At the r2SCAN level, c-SrTiO3:H (Pm-3m) with H_O on 4.17% of O sites, 2.1×10²¹ cm⁻³ (periodic dopants in the neutral charge state, lattice vectors of the r2SCAN-relaxed undoped host, spin-orbit effects omitted) (remark: the same calculation in HSE06 missed its lab check) shows a computed doping-induced band gap change between the host-like band edges of 0.261 eV.
At the r2SCAN level, In-site-doped InP (F-43m) with 6.1×10²⁰ Al atoms per cm³ (3.12% of that sublattice) (neutral dopants in a periodic supercell, lattice constants fixed at the undoped r2SCAN+rVV10 values, without SOC) (remark: the same calculation in HSE06 missed its lab check) shows a computed doping-induced band gap change between the host-like band edges of 0.031 eV.